[r2SCAN on HSE06 geometries] monoclinic HfO₂ (space group P2₁/c, monoclinic), Cu substituting for Hf (Cu_Hf), charge 0, spin 1/2, about C1 symmetry, nucleus: O with 1 Cu at 1.86 Å and 2 Hf at 2.13 to 2.17 Å, 2.77 Å from the atom with the most spin (remark: a lower, rearranged state exists; in a test radical the isotropic part was over 25% off the all-electron value): a_iso(¹⁷O) = -8.13 MHz, anisotropic ¹⁷O hyperfine coupling constant b (A∥ = a + 2b) = -5.21 MHz
[PBEsol on HSE06 geometries] α-Al₂O₃ (space group R-3c, rhombohedral), N interstitial (Nᵢ), charge +1, spin 1, about C1 symmetry, nucleus: O with 4 Al at 1.87 to 1.99 Å, 2.47 Å from the atom with the most spin (remark: a lower, rearranged state exists; the ground state is unsure): a_iso(¹⁷O) = -7.83 MHz, anisotropic ¹⁷O hyperfine coupling constant b (A∥ = a + 2b) = -4.97 MHz, ¹⁷O quadrupole coupling constant = 2.04 MHz, ∫(ρ↑ − ρ↓) dV over the atom's Voronoi cell = 0.057 electrons
[HSE06] α-quartz SiO2 (space group P3221), Al on Si's site next to As on Si's site, charge +1, spin 1/2, about C1 symmetry, nucleus: O with 2 Si at 1.60 to 1.63 Å, 2.62 Å from the atom with the most spin (remark: HSE06, which gave the structure, may spread the hole too far): a_iso(¹⁷O) = -1.59 MHz, anisotropic ¹⁷O hyperfine coupling constant b (A∥ = a + 2b) = -4.14 MHz, ¹⁷O quadrupole coupling constant = -5.13 MHz, quadrupole asymmetry parameter = 0.12, ∫(ρ↑ − ρ↓) dV over the atom's Voronoi cell = 0.021 electrons, net p-electron spin within the atom's projector augmented-wave sphere = 0.020 electrons